Ga3AlP4 in Amm2 was studied in GW (G0W0 from PBE), where its calculated energy band gap equals 2.13 eV.

Within PBEsol, tetragonal Al5P4Sb in I-4 is found to have a mass per unit volume of 2.879 g cm⁻³, a mean nearest-neighbor separation of 2.398 Å, a unit-cell edge length a of 8.849 Å, a cell parameter along the c axis of 5.607 Å and an average nearest-neighbor distance at the 4-coordinate Al site of 2.429 Å.